Calculated properties

Sm2NiSiI in P-6m2 by r2SCAN -> density ρ 6.99 g/cm^3, ΔE vs. competing phases -58 meV/atom, D(EF) 0.84 per eV per atom
Ni2ZnGaGe2 in R3m by PBEsol -> density ρ 7.52 g/cm^3, ΔE vs. competing phases 42 meV/atom, D(EF) 0.37 per eV per atom
Li4Ga2RhTi4IrO16 in P21 by r2SCAN -> density ρ 5.28 g/cm^3, atomization energy per atom 5.62 eV/atom
ordered K0.5Na0.5CaGd2AlTiO8 in Cmm2 by r2SCAN -> density ρ 5.65 g/cm^3, ΔE vs. competing phases 24 meV/atom, atomization energy per atom 6.35 eV/atom